Computed values

Crystal & Space group & System & Theory & Energy of formation [eV per atom] & experiment \\
\hline
BaLa3Ga4 & #25 & - & r2SCAN+rVV10 & -0.60 & - \\
Ti21W2O48 & Pmm2 & - & r2SCAN+U & -3.14 & - \\
Na2Dy8Ge6O24(O2) & #147 & - & DFT (r2SCAN) & -2.81 & - \\
scandium oxide & #166 & - & DFT (r2SCAN) & -3.65 & Sc2O3 (Ia-3): formation enthalpy -1905 kJ/mol \\
Sb2O5 & P42/mnm & - & hybrid DFT (HSE06) & -1.23 & Sb2O5 (C2/c): formation enthalpy -971.9 kJ/mol (298 K) \\
KAlAs2S5 & #1 & - & DFT (r2SCAN) & -0.76 & - \\
Ag7BeZnIn23As16Se16 & P1 & - & HSEsol & -0.44 & - \\
HgCd3O4 & #121 & - & DFT (r2SCAN) & -0.93 & - \\
La47MgNi15N & #8 & NM calculation & DFT (r2SCAN) & -0.18 & - \\
InAlS2 & #140 & - & hybrid DFT (HSE06) & -0.88 & - \\
KSc21B24Sb6O2N4 & #189 & - & DFT (PBEsol) & -1.15 & - \\
YNbC2 & #62 & - & DFT (r2SCAN) & -0.53 & - \\
CsCaMgBiTe & Pnma & - & HSE06+D3 & -0.98 & - \\
CsKPbSnBr2Cl4 & #2 & - & r2SCAN+rVV10 & -1.61 & - \\
FeCoB8 & #10 & - & DFT (r2SCAN) & -0.06 & - \\
AgHg2BS4 & Pmn21 & - & DFT (r2SCAN) & -0.28 & - \\